HSE06 run on oxygen-vacancy–hydrogen complex near the interface of an amorphous HfO2 film on amorphous InGaZn4O7, 0.1 Å into the amorphous InGaZn4O7 from interface 2 (remark: one site in one model; a lower structure may be missing; the passivant doesn't stay bonded at the defect; includes a wider rearrangement of the stack; its depth differs with its charge; not checked against measurements) finished: binding energy (positive if bound) relative to interstitial H 4.7 Å into the amorphous HfO2 (Fermi level at the VBM of amorphous InGaZn4O7) = -0.60 eV, binding energy (positive if bound) relative to interstitial H 4.7 Å into the amorphous HfO2 (Fermi level at mid-gap of amorphous InGaZn4O7) = -0.60 eV, binding energy (positive if bound) relative to interstitial H 4.7 Å into the amorphous HfO2 (Fermi level at the CBM of amorphous InGaZn4O7) = -0.60 eV